DFT results

According to SevenNet-l3i5 (machine-learned potential), ordered Hf$_{0.5}$Zr$_{0.5}$TiN$_{2}$O (P1) has a Voigt–Reuss–Hill shear modulus of 80.05 GPa, an isotropic Young's modulus in the Voigt–Reuss–Hill (VRH) scheme of 212.0 GPa, a frequency of the highest optical mode at Γ in the computed cell of 734.9 cm-1, an enthalpy of mixing ΔH$_{mix}$ from the Cc end members ZrTiN$_{2}$O and HfTiN$_{2}$O of -0.309 meV/atom, a ν$_{H}$ of 0.324 and a polycrystalline longitudinal elastic wave velocity v$_{l}$ of 6.936 km s⁻¹. At the LDA level, VPBr (P6$_{3}$mc) (remark: doubtful: it includes the strain energy of another functional's geometry) shows a formation energy per atom of -0.60 eV/atom. According to LDA, the (100) face of γ-TiCu (t$_{film}$ = 4.7 Å) has an average DOS within approximately ±0.2 eV of the Fermi level of 0.997 states/eV per atom. According to vdW-DF-cx, a neutral vacant O site (next to 3 Mg and 3 Zn) in Mg$_{5}$Zn$_{2}$O$_{7}$ (C2/m) (periodic cell with 56 atoms) has a theoretical maximum gap around the Fermi energy of 2.424 eV and a theoretical gap between the highest occupied and lowest unoccupied levels of 2.424 eV. At the r2SCAN level, a neutral vacant Al site (site 3 of 7) in Al$_{7}$AsSb$_{6}$ (R3m) (periodic cell with 42 atoms) shows an average nearest-neighbor outward relaxation at the defect site of -0.176 Å and a maximum host-atom displacement of 0.217 Å. At the r2SCAN level, the (11$\bar{2}$0) face of Ca$_{2}$N (R$\bar{3}$m) (t$_{film}$ = 8.9 Å) shows an average DOS within approximately ±0.2 eV of the Fermi level of 0.292 states/eV per atom. At the PET-OMAD-S+D3(BJ) (machine-learned potential) level, a sheet of Sb2Se3 (Pnma) (2 layers) shows an energy of cleavage of 0.85 J/m^2. According to PBEsol, the (100) surface of PtCu5 (C2/m) (5.2 Å film) has an average DOS within approximately ±0.2 eV of the Fermi level of 0.430 states/eV per atom. At the LAK level, the (10$\bar{1}$0) face of Li$_{2}$ZrF$_{6}$ (P$\bar{3}$1m) (t$_{film}$ = 4.3 Å) shows an ionization energy of 9.25 eV. According to r2SCAN, a (10-10) film of TaN (about 8 Å thick, with W for the outermost Ta) has a WF of 4.55 eV. At the PBEsol level, the (11$\bar{2}$0) face of TiWTaC$_{3}$ (P3m1) (t$_{film}$ = 7.7 Å) shows a surface energy γ of 3.45 J/m^2. At the PBEsol level, Ga$_{3}$AsP$_{2}$O$_{12}$ (C2) shows an average distance between P and its 4 nearest neighbours of 1.543 Å and an average distance between As and its 4 nearest neighbours of 1.706 Å.